Calculated properties

The V_Al^{0} defect (5-fold site) in tetragonal ordered BaIn2.5Al1.5 (P-4m2, #115) (30 atoms per supercell, pure elements as reference) was studied in DFT (LDA) (remark: doubtful: it includes the strain energy of another functional's geometry), where its E_f equals 0.97 eV.

Within DFT-PBEsol, a neutral Se vacancy (site 3 of 3) in Ag2FeGeSe4 (Pmn21) (32-atom cell, from the pure elements) is found to have an E_f of 2.18 eV.

The C_i^{0} defect in rhombohedral PdNi3Ga3Al (R3, #146) (32 atoms per supercell, pure elements as reference) was studied in PET-OMat-S (machine-learned potential), where its E_f equals 2.97 eV.

A neutral Zr interstitial in Zr3Ti2Pt3 (P63/mcm) (32-atom cell, from the pure elements) was studied in r²SCAN+D3(BJ)-ATM, where its E_f equals 2.83 eV.

Within PET-MAD-S 1.6 (machine-learned potential), a neutral Sb vacancy in SrPt5Sb (P-1) (42-atom cell, from the pure elements) is found to have an E_f of 2.66 eV.

The V_O^{0} defect (next to 1 La and 3 Y) in trigonal LaYCN2O2 (P3m1, #156) (28 atoms per supercell, pure elements as reference) was studied in DFT (LDA) (remark: doubtful: it includes the strain energy of another functional's geometry), where its E_f equals 7.01 eV.

Within MACE-MPA-0 (machine-learned potential), the Ru_i^{0} defect in tetragonal CaRuB (P4/nmm, #129) (24 atoms per supercell, pure elements as reference) is found to have an E_f of 1.25 eV.

The V_Pt^{0} defect (site 5 of 5) in tetragonal Pt12AgZn3 (P4/mmm, #123) (32 atoms per supercell, pure elements as reference) was studied in DFT-PBEsol, where its E_f equals 1.36 eV.

Within BEEF-vdW, the Ir_Al^{0} defect in cubic LiNbIrAl (F-43m, #216) (32 atoms per supercell, pure elements as reference) is found to have an E_f of 3.23 eV.

The V_Mg^{0} defect (site 3 of 3) in rhombohedral Mg5Ni3O8 (R-3m, #166) (32 atoms per supercell, pure elements as reference) was studied in DFT-r2SCAN (remark: doubtful: two programs disagree under PBEsol), where its E_f equals 5.90 eV.

Within MACE-MPA-0 (machine-learned potential), the V_O^{0} defect in tetragonal Ba7BiSb2O2 (I4/mmm, #139) (24 atoms per supercell, pure elements as reference) is found to have an E_f of 6.01 eV.

Within vdW-DF3-opt2, the V_As^{0} defect (site 3 of 4) in triclinic ordered In0.625Ga0.375As0.5Sb0.5 (P1, #1) (32 atoms per supercell, pure elements as reference) (remark: doubtful: it includes the strain energy of another functional's geometry) is found to have an E_f of 1.50 eV.

The Mn_Zn^{0} defect (next to 8 Rh and 6 Zn) in tetragonal MnRh3Zn4 (P4/mmm, #123) (32 atoms per supercell, pure elements as reference) was studied in MACE-MPA-0 (machine-learned potential), where its E_f equals 0.22 eV.

Within optB88-vdW, the F_i^{0} defect in trigonal Li2HfBr6 (P-31m, #162) (27 atoms per supercell, pure elements as reference) (remark: doubtful: it includes the strain energy of another functional's geometry) is found to have an E_f of -1.49 eV.

The Sn_Ti^{0} defect in tetragonal TiTaSn4 (I4/mcm, #140) (24 atoms per supercell, pure elements as reference) was studied in DFT-HSE06 (remark: doubtful: it includes the strain energy of another functional's geometry), where its E_f equals 1.12 eV.

Within DFT-r2SCAN, the N_i^{0} defect in tetragonal CaNiRuGe2 (I-4m2, #119) (25 atoms per supercell, pure elements as reference) is found to have an E_f of 0.54 eV.

The V_Ba^{0} defect in hexagonal BaHfAs2 (P6_3/mmc, #194) (32 atoms per supercell, pure elements as reference) was studied in DFT-PBEsol, where its E_f equals 3.50 eV.

The Al_Ga^{0} defect (site 3 of 3) in trigonal Ga3Al2BAs6 (P3m1, #156) (48 atoms per supercell, pure elements as reference) was studied in DFT-PBEsol, where its E_f equals -0.23 eV.

The V_Ge^{0} defect (site 2 of 7) in trigonal ordered Ge1.75Si0.25C (P3m1, #156) (36 atoms per supercell, pure elements as reference) was studied in DFT-HSE06 (remark: doubtful: it includes the strain energy of another functional's geometry), where its E_f equals -1.65 eV.

Within PBEsol+D3(BJ), the Na_i^{0} defect in tetragonal sodium hexafluorostannate(IV) (Na2SnF6) (P4_2/mnm, #136) (36 atoms per supercell, pure elements as reference) (remark: doubtful: it includes the strain energy of another functional's geometry) is found to have an E_f of -1.16 eV.

Within optB88-vdW, a neutral Al-on-Co antisite in CoAl3 (P63/mmc) (32-atom cell, Al-rich) (remark: doubtful: it includes the strain energy of another functional's geometry) is found to have an E_f of 2.74 eV.

Within r²SCAN+D3(BJ), the V_O^{0} defect (next to 1 Ge and 2 Hf) in monoclinic ordered HfSn0.5Ge0.5O4 (P2/m, #10) (24 atoms per supercell, pure elements as reference) is found to have an E_f of 5.43 eV.

The Cu_i^{0} defect in monoclinic Hf4TaSe10 (C2/m, #12) (30 atoms per supercell, pure elements as reference) was studied in vdW-DF (remark: doubtful: it includes the strain energy of another functional's geometry), where its E_f equals 1.17 eV.

Within DFT-PBEsol, the V_Ca^{0} defect in tetragonal Ca2LaAlN (P4/mmm, #123) (30 atoms per supercell, pure elements as reference) is found to have an E_f of 2.40 eV.